Calculated properties

Ba2MgCd6 (space group P-3m1, #164) by r2SCAN, from the Fermi surface -> mean free-carrier plasma frequency ωpl 4.23 eV
BaCu2Ge (space group Pmmn) by r2SCAN -> elastic shear modulus 23 GPa, Young's modulus 61 GPa
RbGeIO6 (space group P312, #149) by r2SCAN+rVV10 -> volume 15.4 Å³/atom
Ru3Ir (space group P63/mmc, #194) by r2SCAN -> density 15.07 g/cm³, energy relative to the most stable decomposition products -11 meV atom⁻¹, cohesive energy 6.55 eV/atom, total DOS at the Fermi energy 0.74 per eV per atom
MnNi3Ga(131) (space group Cmmm, #65) by r2SCAN -> vacuum work function 4.46 eV
La2PbGe2 (space group Cmmm, #65) by r2SCAN+rVV10 -> formation energy per atom -0.85 eV/atom
Ba2HfO4 (space group I4/mmm, #139) by r2SCAN (remark: without LO-TO splitting) -> highest phonon wavenumber at q = 0 (without LO–TO splitting) 544 cm^-1
A15 Mo3Ge by r2SCAN -> RMS Fermi velocity vF,rms 6.32 10⁵ m/s, ωp (E ∥ a) 5.77 eV, plasma energy along the b direction 5.77 eV, c-axis plasma frequency 5.77 eV
erbium aluminum borate (ErAl3(BO3)4) (space group R32, #155), (01-12)-oriented surface by r2SCAN -> specific surface energy 1.74 J m⁻²
AgZn2InTe4 (space group I-4, #82), temperature: 300, grain: 20 by HSE06 -> maximum directional lattice thermal conductivity κ_lat at room temperature (BTE with HSE06 force constants) 4.42 W/mK, isotropic average of κl at room temperature in the absence of isotopic disorder (HSE06 Boltzmann transport calculation) 4.43 W/mK, relative contribution of four-phonon processes to the scattering of heat-carrying modes at room temperature, from the Boltzmann transport equation with HSE06 19.2 %, phonon mean-free-path at a normalised accumulated thermal conductivity of 0.5 at room temperature (Peierls–Boltzmann equation, HSE06) 172.2 nm, lattice thermal conductivity along the a axis at room temperature from the Boltzmann transport equation with HSE06 4.42 W/mK, phononic thermal conductivity κph parallel to the crystallographic b axis at room temperature from the BTE at the HSE06 level 4.42 W/mK
Sm2Mn2Fe15 (space group R-3m, #166) by r2SCAN+DMFT at 600 K with a fixed double counting (remark: 4f levels left out) -> DMFT luminous transmittance of a 10 nm thick metallic film 20 %, energy gap of the paramagnetic phase in the DMFT optical-response calculation 0.0 eV, DMFT optical conductivity integrated up to 0.5 eV, normalized to the band-structure value 80 %, DMFT absorption coefficient at 5000 nm 30.9 per μm, 5000 nm optical reflectivity within DMFT 85 %, solar absorptance αs of a planar surface (DMFT) 32 %
La3AlO6 (space group Cmc21, #36) by HSE06 -> calculated band gap 5.84 eV
Ba3W2O9 (space group R-3c, #167) by HSE06 -> calculated lowest direct bandgap 5.08 eV
Na2AuP (space group Cmcm) by strained cells' stresses (r2SCAN) -> longitudinal elastic modulus (AMSET input) 59 GPa
YOs2SiC (space group Cmcm) by r2SCAN -> calculated band gap 0.00 eV
CuZn2AlTe4 (space group I-42m, #121) by r2SCAN+rVV10 -> lattice thermal conductivity along the most conductive direction at room temperature (BTE, r2SCAN) 12.62 W/mK